First-principles data

When the (100) surface of BaCoTe2O8 (space group C2/m) (8.5 Å film) is calculated with HISS, the net magnetic moment μ is 0.2 μB per atom.
When Fe3Co3Ni (space group I4mm) is calculated with r²SCAN+rVV10, the net magnetic moment μ is 2.1 μB per atom.
We ran r2SCAN on the CrAuTe<sub>2</sub>(10-10) surface (space group No. 166) (film thickness 5.7 Å) and found that its net magnetic moment μ is 0.9 μB per atom.
When Ni<sub>8</sub>Ir<sub>2</sub>Fe (space group No. 12) is calculated with HISS, the net magnetic moment μ is 1.1 μB per atom.